1. Li5Nb6O18 (space group #1): r2SCAN meta-GGA number of 4d electrons per niobium atom in filled states 2.5, occupied Nb 4d band center relative to the valence band maximum -3.31 eV, number of 2p electrons per oxygen atom in filled states 4.9, occupied O 2p band center relative to the valence band maximum -1.92 eV
2. Y3Pt7Ag2 (space group #166): r2SCAN meta-GGA number of 4d electrons per yttrium atom in filled states 2.0, centroid of the occupied Y 4d PDOS (EF = 0) -3.07 eV, number of 5d electrons per platinum atom in filled states 9.0, centroid of the occupied Pt 5d PDOS (EF = 0) -3.41 eV, number of 4d electrons per silver atom in filled states 9.8, centroid of the occupied Ag 4d PDOS (EF = 0) -5.11 eV
3. AcNiGa2 (space group Cmmm): r2SCAN meta-GGA number of 6d electrons per actinium atom in filled states 2.2, centroid of the occupied Ac 6d PDOS (EF = 0) -2.58 eV, number of 5f electrons per actinium atom in filled states 0.4, centroid of the occupied Ac 5f PDOS (EF = 0) -2.65 eV, number of 3d electrons per nickel atom in filled states 8.8, centroid of the occupied Ni 3d PDOS (EF = 0) -1.89 eV
4. NbHSeS (space group #160): r2SCAN+rVV10 number of 4d electrons per niobium atom in filled states 4.0, number of 1s electrons per hydrogen atom in filled states 1.0, occupied H 1s band center relative to the valence band maximum -6.04 eV, number of 4p electrons per selenium atom in filled states 4.2, occupied Se 4p band center relative to the valence band maximum -2.49 eV, number of 3p electrons per sulfur atom in filled states 4.4